First-principles data

[MEAM (force field)] FeCo3Ni2 in C2/m: bulk modulus K = 213 GPa
[r2SCAN meta-GGA] hexagonal NaICl2 in #194, (10-10) face, 7.6 Å thick film: calculated direct band gap = 1.693 eV
[rVV10] tetragonal Ni2TlSe2 in #139, (101) face, 3.7 Å thick film: DOS within ~0.2 eV of EF = 0.855 states/eV per atom
[r2SCAN meta-GGA] monoclinic Cd4ZnSeTe4 in #8: effective mass of electrons = 0.09 m_e
[DFT (PBEsol)] monoclinic MgLa2Co2 in #12, (010) face, 11.4 Å thick film: surface formation energy = 0.98 J/m²
[HSE06 hybrid DFT] trigonal Co7Cu3 in #156, Cu-site Li (site 1 of 3), 16.7% Li doping (remark: doubtful: the cell isn't fully relaxed): DOS within ~0.4 eV of EF = 0.346 states/eV per atom, spin polarization around the Fermi energy = -33.25 %, total spin moment per cell = 27.41 Bohr magnetons, largest single-site spin moment (m_max) = 2.184 Bohr magnetons
[HSE06 hybrid DFT] tetragonal La3Si2N3O4 in #119, neutral native N interstitial, simulation box of 60 atoms: calculated width of the largest electronic gap close to EF = 1.925 eV, calculated energy separation between the highest filled and lowest empty states = 1.925 eV, total spin moment per cell = 1 Bohr magnetons, largest single-site spin moment (m_max) = 0.224 Bohr magnetons
[HSE06 hybrid DFT] rhombohedral KBiSeTe in #160, (11-20) face, 6.6 Å thick film: E_vac − E_CBM = 3.19 eV
[MACE-MPA-0 (machine-learned potential)] Co6PtNi2Al3 in C2/m, neutral Ni vacancy, 24-atom cell, from the pure elements: E_form = 1.51 eV
[DFT (PBEsol)] strontium dithionate, S-site Cl in a sheet, 12.5% Cl doping: E_vac − E_CBM = 5.07 eV
[BLYP] orthorhombic SrLaSi3 in #63, neutral Si vacancy (site 2 of 3), pure-element reservoirs, 30-atom supercell (remark: doubtful: it includes the strain energy of another functional's geometry): E_form = -0.77 eV
[HSEsol] monoclinic Pt5Cu in #12, (110) face, 10.7 Å thick film: work function Φ = 5.25 eV
[r2SCAN meta-GGA] tetragonal magnesium sulphate in #82, (100) face, 13.1 Å thick film: surface formation energy = 0.48 J/m²
[HSE06 hybrid DFT] BaCuAs in I41md: calculated energy gap = 0.70 eV
[PBEsol+DMFT] tetragonal TiWCr2N2 in #99, (110) face, 4.1 Å thick film: maximum long-time d-shell magnetic moment in the paramagnetic phase = 0.321 Bohr magnetons, largest unscreened (instantaneous) d-shell local moment = 2.062 Bohr magnetons, effective mass enhancement = 1.263
[HSE06 hybrid DFT] K4Sc2In2PO7 in P1, middle pair: calculated width of the largest electronic gap close to EF = 2.432 eV, calculated energy separation between the highest filled and lowest empty states = 2.432 eV, energy change ΔE on forming the pair from isolated defects = -2.627 eV
[optB88-vdW] A15 Nb3In, In-site W, substituted fraction x = 1/8 (remark: doubtful: it includes the strain energy of another functional's geometry): substitution energy E_sub = -0.58 eV
[r2SCAN meta-GGA] SrRu2GeP in I4mm, Fe substituting for Ru, 1 in 10: unit-cell parameter a = 4.147 Å, c = 10.66 Å, ⟨d⟩ from the doped site to its 4 NNs = 2.294 Å, lattice volume change on a per-atom basis = -0.737 %
[r2SCAN+SOC] rhombohedral LaPd2Ga in #166, (11-20) face, 4.4 Å thick film: work function Φ = 3.75 eV
[optPBE-vdW] cubic Pd3In7 in #229: DOS within ~0.4 eV of EF = 0.236 states/eV per atom
[r2SCAN meta-GGA] monoclinic Na2ScSbS4 in #10: calculated energy gap = 1.61 eV
[mBEEF] BaMgAsH in P3m1: calculated energy gap = 2.35 eV
[r2SCAN+SOC] monoclinic RbAgHgTe2 in #12, (100) face, 6.9 Å thick film (remark: doubtful: it includes the strain energy of another functional's geometry): surface formation energy = 0.15 J/m²
[r2SCAN meta-GGA] trigonal Y3SeS2 in #164, Y-site Sc (next to 6 S), substituted fraction x = 1/12: substitution energy E_sub = 0.51 eV